With LDA, we obtain for CdI2-type hafnium disulfide a hole effective mass (harmonic mean over directions) of 0.589 mₑ. Calculations on Co<sub>7</sub>Mo<sub>4</sub>V<sub>2</sub> (R-3m) with PBE yield a heat of formation of -0.06 eV per atom. Calculations on ordered AlP<sub>0.75</sub>As<sub>0.25</sub> (Amm2) (uniaxial strain ∥ [010]: -1.2%) with LDA yield a hole effective mass (harmonic mean over directions) of 0.320 mₑ. Calculations on Sn<sub>2</sub>Cu<sub>3</sub>Ni<sub>3</sub> (Pm) with LDA yield an electronic DOS in a window of about ±0.2 eV centered on the Fermi energy of 0.476 states/eV per atom. Calculations on ordered Hf<sub>0.5</sub>Ti<sub>0.5</sub>O<sub>2</sub> (P2<sub>1</sub>/c) with PBEsol+U yield a mean atomic volume of 11.4 A^3/atom. With PBE, we obtain for NaInO2 (P4mm) (remark: doubtful) a mean bond length between the Na site and its 4 nearest neighbours of 2.522 Å. Calculations on selenium tetrabromide (SeBr<sub>4</sub>) (P2<sub>1</sub>2<sub>1</sub>2<sub>1</sub>) with PBE+D3(BJ) yield a hole effective mass (harmonic mean over directions) of 2.747 mₑ. With PBE, we obtain for zinc-blende BP (F-43m) a ρ<sub>calc</sub> of 2.953 g/cm3, an average nearest-neighbor distance ⟨d<sub>NN</sub>⟩ of 1.969 Å, a unit-cell parameter a of 4.547 Å and a mean bond length between the B site and its 4 nearest neighbours of 1.969 Å. In experiments on BP (F-43m), the density is 2.97 g/cm³ (cubic, theoretical density) and a = 4.538 Å. Calculations on ordered Cd<sub>0.75</sub>Hg<sub>0.25</sub>Te (Cm) (under biaxial strain of -0.5% in the (010) plane) with PET-OMAD-S (machine-learned potential) yield a strain energy of 0.295 meV/atom and a half-trace of the in-plane stress tensor (compression negative) of -0.277 GPa. With PBEsol, we obtain for GaSc3N4 (C2/m) an electron band mass of 0.32 mₑ. With r2SCAN, we obtain for NbSiCSn (P3m1) a calculated E<sub>g</sub> of 0.00 eV. With PBEsol, we obtain for PtSn4 (Ccce) a heat of formation of -0.33 eV per atom.